1. GaVHf [#74]: r2SCAN meta-GGA DOS near E_F (about ±0.4 eV) 0.876 states/eV per atom
2. ZnPd2Pt5 [#139]: r2SCAN meta-GGA DOS near E_F (about ±0.4 eV) 0.911 states/eV per atom